Within SevenNet-0 (machine-learned potential), Ca<sub>2</sub>ScIO<sub>6</sub> (R3) is found to have a bulk modulus B of 63 GPa.
Within DFT (LDA), MgSiO<sub>3</sub> (R32) is found to have a bulk modulus B of 229 GPa. In the lab, MgSiO3 (orthorhombic perovskite, Pnma) shows a bulk modulus of 245 GPa (Brillouin spectroscopy).
HfZrB2 (Amm2) was studied in DFT-PBEsol, where its bulk modulus B equals 188 GPa.
Within DFT-HSE06, HfTaNbCu (F-43m) is found to have a bulk modulus B of 157 GPa.
Within PET-OMAD-S (machine-learned potential), CsGaTe<sub>2</sub> (C2) is found to have a bulk modulus B of 8 GPa.
Sr<sub>4</sub>ZrPb<sub>3</sub>O<sub>12</sub> (P-1) was studied in SevenNet-0 (machine-learned potential), where its bulk modulus B equals 111 GPa.
Mo<sub>2</sub>IrNi (P4/mmm) was studied in PET-OMat-S (machine-learned potential), where its bulk modulus B equals 267 GPa.
Within DFT-PBEsol, KSnBr<sub>3</sub> (R3c) is found to have a bulk modulus B of 19 GPa.
Within MACE-MPA-0+D3(BJ) (machine-learned potential), CsLiZnSe2 (I-4m2) is found to have a bulk modulus B of 28 GPa.
TlSnF<sub>3</sub> (R-3) was studied in rVV10, where its bulk modulus B equals 25 GPa.
Within DFT-PBEsol, Sc<sub>2</sub>HfN (Immm) is found to have a bulk modulus B of 107 GPa.
Within BEEF-vdW, Ta<sub>3</sub>As (Pm-3n) is found to have a bulk modulus B of 190 GPa.
Within PET-OMAD-S (machine-learned potential), TaRe<sub>2</sub>MoP<sub>4</sub> (P3m1) is found to have a bulk modulus B of 234 GPa.
MgCu<sub>2</sub>SnTeSe<sub>3</sub> (Cm) was studied in DFT-PBEsol, where its bulk modulus B equals 57 GPa.
Within rVV10, Sn<sub>3</sub>Te<sub>2</sub>I<sub>2</sub> (C2/m) is found to have a bulk modulus B of 22 GPa.
Within DFT-HSE06, CsIrTe2 (P-3m1) is found to have a bulk modulus B of 50 GPa.
Mg<sub>4</sub>Rh<sub>2</sub>SnGe (P-6m2) was studied in DFT-PBEsol, where its bulk modulus B equals 93 GPa.
Within DFT-PBEsol, MgLuCu<sub>3</sub>Ag (R3m) is found to have a bulk modulus B of 107 GPa.
Within PET-MAD-S 1.6 (machine-learned potential), CsZnTlF4 (I4mm) is found to have a bulk modulus B of 34 GPa.
ReIn (P6/mmm) was studied in HISS, where its bulk modulus B equals 181 GPa.
Co<sub>3</sub>Ag<sub>2</sub>Cu (C2/m) was studied in EAM (force field), where its bulk modulus B equals 144 GPa.
Within DFT-PBEsol, Zn3S2Te (P3m1) is found to have a bulk modulus B of 66 GPa.
MgHfRhGa (F-43m) was studied in DFT-HSE06, where its bulk modulus B equals 128 GPa.
Ba<sub>2</sub>Cl<sub>5</sub> (Ibam) was studied in PET-MAD-S 1.6 (machine-learned potential), where its bulk modulus B equals 34 GPa.